alpha-cristobalite SiO2 (101) surface carrying 4.9 × 10¹⁴ single silanols/cm², band of the O-H stretch of weakly hydrogen-bonded OH bonded to Si (one mode per cell) at the reacting site before the step Hf-O-H* + ZnEt2 → Hf-O-ZnEt* + C2H6 (earlier: HfCl4 binds at O-H and loses Cl as HCl, then H2O replaces the grafted group's Cl with OH, releasing HCl (three times)), supercell cross-section 1.6 nm² by r2SCAN+rVV10 (remark: such values missed their lab check in r2SCAN+rVV10; rough for a hydrogen-bonded group) => anharmonic wavenumber ν̃_anh (Morse approximation) 3586 cm⁻¹